| compound | system | functional | remark | activation energy of non-dissociative desorption at 250 °C (Arrhenius) [eV] | log10 of the molecular desorption rate constant in s⁻¹ at 150 °C | log10 of the molecular desorption rate constant in s⁻¹ at 250 °C | log10 of the molecular desorption rate constant in s⁻¹ at 350 °C | log10 of the molecular desorption rate constant in s⁻¹ at 450 °C |
|---|---|---|---|---|---|---|---|---|
| amorphous SiO₂ with 4.1 OH per 100 Å² of surface | CF3C2H4SH adsorbed, 1.45 nm² of surface per supercell | transition-state theory on ωB97M-V//r2SCAN+rVV10 | not checked against measurements; one patch of a glass that a learned potential made; the slab has a lower form | 0.73 | 8.7 | 10.4 | 11.5 | 12.2 |
| amorphous Si₃N₄ surface with 4.3 NH₂ nm⁻² and 4.3 NH nm⁻² | H2O adsorbed on a full inhibitor layer of benzotriazole (bound by benzotriazole + NH2* → C6H4N3* + NH3; 3.4 per nm²), 1.16 nm² of surface per supercell | transition-state theory on rev-vdW-DF2//r2SCAN+rVV10 | r2SCAN+rVV10 missed its lab check on layers' densities and losses; one patch of a glass that a learned potential made; the slab has a lower form | 0.46 | 10.2 | 11.3 | 12.0 | 12.5 |